Task: estimate the PBEsol result for SrCu2O2 (I4_1/amd) (under biaxial strain of +1% in the (100) plane).
Answer: mean electron mass 0.31 m_e